First-principles data

Q: What does DFT (PBEsol) give for adsorbed atomic Cl on the (111) surface of Co in Fm-3m (unreconstructed, with the B step (close-packed, with a triangular microfacet), on the vicinal (332) surface with terraces 11.3 Å wide, one Cl per 7.3 Å of step, with Cl at the step, in an fcc hollow, bonded to 2 Co of the step's edge and 1 Co of the terrace) (remark: converged only to about 0.04 eV)?
A: The change in work function (Φ − Φ$_{clean}$) is 0.00 eV.